{"compound": "CrN", "space_group": "I4/mmm", "system": "[001] axis strained uniaxially by +1%", "method": "SevenNet-l3i5 (machine-learned potential)", "strain energy [meV per atom]": 0.076, "uniaxial stress σ (positive in tension) [GPa]": 0.268}
{"compound": "FeCo", "space_group": "Amm2", "system": "[001] axis strained uniaxially by -0.5%", "method": "EAM (force field)", "strain energy [meV per atom]": 0.163, "uniaxial stress σ (positive in tension) [GPa]": -0.897}
{"compound": "NaLiTa2O6", "space_group": "R3", "system": "-4.5% uniaxial strain along [11-20], other dimensions held", "method": "PET-OMAD-S (machine-learned potential)", "strain energy [meV per atom]": 16.95, "uniaxial stress σ (positive in tension) [GPa]": -10.93}
{"compound": "ordered Mg0.25Zn0.75O", "space_group": "R3m", "system": "(10-10) plane strained biaxially by -0.5%", "method": "rigid-ion Morse (force field)", "strain energy [meV per atom]": 0.323, "mean in-plane stress σ∥ (positive = tensile) [GPa]": -0.866}
{"compound": "Sn8Pb2Se5Te5", "space_group": "Cm", "system": "(001) plane strained biaxially by -1.6%", "method": "LDA", "strain energy [meV per atom]": 3.793, "mean in-plane stress σ∥ (positive = tensile) [GPa]": -1.390}
{"compound": "wurtzite GaN", "system": "[11-20] axis strained uniaxially by -0.5%", "method": "GFN1-xTB (tight binding)", "strain energy [meV per atom]": 0.148, "uniaxial stress σ (positive in tension) [GPa]": -0.732}
{"compound": "Na2HCl", "space_group": "R-3m", "system": "+3% biaxial strain in (0001), no Poisson relaxation", "method": "PBE+D2", "strain energy [meV per atom]": 5.911, "mean in-plane stress σ∥ (positive = tensile) [GPa]": 1.671}
{"compound": "ordered Zr0.25Ti0.75O2", "space_group": "P2/m", "system": "-3% biaxial strain in (010), no Poisson relaxation", "method": "PBEsol", "strain energy [meV per atom]": 31.60, "mean in-plane stress σ∥ (positive = tensile) [GPa]": -16.50}
{"compound": "LuGaPAs", "space_group": "Pmm2", "system": "-1.6% biaxial strain in the (010) plane", "method": "PBE", "strain energy [meV per atom]": 4.306, "mean in-plane stress σ∥ (positive = tensile) [GPa]": -1.642}
{"compound": "Ta2O5", "space_group": "Cmmm", "system": "(100) plane strained biaxially by -1%", "method": "optB88-vdW", "strain energy [meV per atom]": 4.647, "mean in-plane stress σ∥ (positive = tensile) [GPa]": -4.855}
{"compound": "GeSi2O6", "space_group": "C2", "system": "strained +1.5% in shear between [010] and [100]", "method": "rigid-ion Morse (force field)", "strain energy [meV per atom]": 0.342, "shearing stress (τ) [GPa]": 0.535}
{"compound": "Hg5Se2Te3", "space_group": "C2", "system": "+3% biaxial strain in the (001) plane, other dimensions held", "method": "LDA", "strain energy [meV per atom]": 21.00, "mean in-plane stress σ∥ (positive = tensile) [GPa]": 3.500}